DFT results

At the r2SCAN meta-GGA level, a Ga atom (bonded to 4 O; 2.71 Å from the defect) at interstitial H (charge -1; as H on metal; nearest metals Ga at 1.6 Å, Zn at 2.0 Å, Ga at 2.7 Å, Ga at 2.8 Å and Zn at 3.0 Å) in a-InGaZnO4 (cooling rate 3 K/ps) (remark: not checked against measurements; a learned potential made the glass; usually not the lowest form at this charge; without the cell's charged background, about 0.2 eV higher per unit of positive charge; with the core hole its sign may differ) shows an initial-state Ga 1s core-level binding energy shift relative to the Ga average in the defect-free film of -0.07 eV and an initial-state gallium 1s core-electron binding energy minus that of the same atom without the defect of -0.52 eV.